## Ba₂SSe in P4/mmm, tetragonal
r2SCAN results
polarization-averaged long-wavelength refractive index: 2.137
ne − no: -0.002

## Al₇PAs₆ in R3m, rhombohedral
PBEsol results
polarization-averaged long-wavelength refractive index: 3.053

## Ca₄SeTe₃ in Cmmm, orthorhombic
PBEsol results
polarization-averaged long-wavelength refractive index: 2.585

## InAlO3 in R-3
PBEsol results
polarization-averaged long-wavelength refractive index: 2.044
ne − no: 0.016

## LiLaNBr in R3m, rhombohedral
PBEsol results
polarization-averaged long-wavelength refractive index: 2.366
ne − no: -0.424

## NaLiTe in P4/nmm, tetragonal
PBEsol results
polarization-averaged long-wavelength refractive index: 2.304
ne − no: -0.055

## CsLaSSe in R3m
PBEsol results
polarization-averaged long-wavelength refractive index: 2.288
ne − no: -0.217

## CdAs₂ in P4₃2₁2, tetragonal
r2SCAN results
remark: doubtful
polarization-averaged long-wavelength refractive index: 3.273

## Ba₂SnTe₃ in P3̄m1, trigonal
PBEsol results
polarization-averaged long-wavelength refractive index: 3.083

## MgZnSc₄O₈ in R3m, rhombohedral
PBEsol results
polarization-averaged long-wavelength refractive index: 2.080
ne − no: -0.075

## Mg3Cd2ZnTe6 in P-4m2
PBEsol results
polarization-averaged long-wavelength refractive index: 2.654

## YSi2NbO8 in I-4m2
PBEsol results
polarization-averaged long-wavelength refractive index: 2.123
ne − no: 0.090